DFT results

We ran hybrid DFT (HSE06) on hexagonal ScAl2(11-20) surface [No. 191] (8.9 Å film) and found that its work function is 4.18 eV.